Calculated properties

r²SCAN gives wurtzite CdS (P63mc) with In on 2.78% of the Cd sites (5.5×10²⁰ cm⁻³) (periodic array of neutral dopants, at the undoped r2SCAN+rVV10 lattice, no spin-orbit coupling) (remark: not checked against measurements) a Fermi energy above the conduction band edge for jellium doping of the pure host to the same electron density of 0.950 eV.
CCSD(T)//ωB97X-D3(BJ) gives the ligand redistribution TiH₃Br(g) + AlH₃(g) → TiH₄(g) + AlH₂Br(g) (remark: not checked against measurements) a ΔrH(298 K) of 59.2 kJ mol⁻¹.